[PBEsol] ordered BaN₃Br₀.₅Cl₀.₅ [#6]: formation energy from the elements = -0.99 eV/atom